Calculated properties

* ScVCo2Sb2 (Pmn21): r²SCAN average Sc Bader charge 1.51 e, average V Bader charge 1.08 e, average Co Bader charge -0.83 e, average Sb Bader charge -0.47 e
* CoPd2Pt8 (C2/m): r²SCAN average Bader volume per Co atom 9.6 Å3, average Bader volume per Pd atom 13.9 Å3, average Bader volume per Pt atom 15.9 Å3
* B2 Mn3 Nb1 (P6/mmm, no. 191): r²SCAN niobium 4d density of states at the Fermi energy per eV per niobium atom 0.75, manganese 3d density of states at the Fermi energy per eV per manganese atom 0.66, boron 2p density of states at the Fermi energy per eV per boron atom 0.11
* La3Rh3Ga8 (Immm): r²SCAN ε1 at 633 nm 1.9, ε2 at 633 nm 26
* VW14Mo (Cmmm): r²SCAN intraband plasma frequency 6.79 eV, square root of the mean-square Fermi velocity 8.79 ×10⁵ m/s, bulk resistivity × electron mean free path 10.0 ×10⁻¹⁶ Ω m², plasma frequency along the direction where it is lowest 6.75 eV, max. plasma freq. 6.87 eV, product of resistivity and electron mean free path along the most favourable axis 9.81 ×10⁻¹⁶ Ω m²
* Tl3Sn2TaSe6 (C2/m): r²SCAN+rVV10 formation energy per atom -0.61 eV per atom
* NaCaLaH6 (P3): r²SCAN formation energy per atom -0.59 eV per atom
* Hf1 Ru1 Sn1 (P-62m, no. 189): r²SCAN ε1 at 633 nm 20, ε2 at 633 nm 18
* Ti2RuPt (Cmcm): r²SCAN bare Drude plasma energy 3.69 eV, minimum unscreened plasma energy over polarizations 3.06 eV, lowest plasmon frequency 12.99 eV, percentage of solar radiation absorbed by an opaque slab 43 %, luminous transmittance T_lum for a 10 nm thin film 19 %, energy width ΔE of the hyperbolic window 0.00 eV
* Ir1 Rh5 Zr2 (Pbam, no. 55): r²SCAN intraband plasma frequency 5.05 eV, square root of the mean-square Fermi velocity 4.44 ×10⁵ m/s, bulk resistivity × electron mean free path 9.33 ×10⁻¹⁶ Ω m², plasma frequency along the direction where it is lowest 4.72 eV, max. plasma freq. 5.52 eV, product of resistivity and electron mean free path along the most favourable axis 8.08 ×10⁻¹⁶ Ω m²
* Zr2Mo3Co (P63/mmc): r²SCAN zirconium 4d density of states at the Fermi energy per eV per zirconium atom 0.75, molybdenum 4d density of states at the Fermi energy per eV per molybdenum atom 0.67, cobalt 3d density of states at the Fermi energy per eV per cobalt atom 0.88
* L12 NbRh3: r²SCAN CIE 1976 lightness 83, CIE 1976 a* coordinate 2, colour coordinate b* -4, metric chroma C*ab 5
* Cl6 I1 Os1 (C2/m, no. 12): r²SCAN+rVV10 occupation n_5d per Os atom 5.8, occupied Os 5d band center relative to the valence band maximum -4.00 eV, occupation n_5p per I atom 4.7, occupied I 5p band center relative to the valence band maximum -1.52 eV, occupation n_3p per Cl atom 5.3, occupied Cl 3p band center relative to the valence band maximum -2.91 eV
* C10H12Br2O4 (P21/c): r²SCAN+rVV10 shifted to the HSE06 gap refractive index n (λ → ∞) 1.78, optical dielectric constant 3.16, index of refraction n for 589 nm light 1.85, birefringence in the long-wavelength limit 0.390, birefringence Δn at 589 nm 0.516, Abbe's number 13
* Ba5 Cu2 S6 (Pbam, no. 55): r²SCAN+rVV10 nearest-neighbour bond length d(Cu–S) 2.25 angstrom, nearest-neighbour bond length d(Ba–S) 3.07 angstrom
* C4H7CdN3O6S (P-1, no. 2): r²SCAN+rVV10 average Cd Bader charge 1.35 e, average C Bader charge 1.35 e, average O Bader charge -1.25 e, average N Bader charge -1.00 e, average H Bader charge 0.55 e, average S Bader charge -0.07 e
* LiTi2O4 (C2/m): r²SCAN+U formation energy per atom -3.03 eV per atom
* SrPd3Si2 (Imma): r²SCAN average Bader volume per Sr atom 17.9 Å3, average Bader volume per Pd atom 19.7 Å3, average Bader volume per Si atom 14.0 Å3
* Ba1 Pd1 Se4 Y2 (Cmcm, no. 63): r²SCAN+rVV10 slope of Eg versus pressure -23.2 meV/GPa, calculated derivative of the band gap with respect to ln V 1.55 eV, calculated direct-gap volume deformation potential aV 0.95 eV, bulk modulus 66.7 GPa
* Cr1 Mg30 O32 Zn1 (P4/mmm, no. 123): r²SCAN+U average Bader volume per Mg atom 4.5 Å3, average Bader volume per Zn atom 8.3 Å3, average Bader volume per Cr atom 9.2 Å3, average Bader volume per O atom 14.0 Å3
* Cd2NiTeO6 (P21/c): r²SCAN+U magnitude of the Ni spin magnetic moment with spin-orbit coupling 1.71 Bohr magnetons
* Al1 Pt1 Sc1 Si1 (C2/m, no. 12): r²SCAN average interband ε₂ between 800 and 2500 nm 24
* YZrRh (P-62m): r²SCAN formation energy per atom -0.61 eV per atom
* Pd4 Si1 (Fdd2, no. 43): r²SCAN bulk modulus K 157 GPa; vs observed: Pd4 Si1 (amorphous): bulk modulus 182 GPa (298 K, derived from measured elastic constants)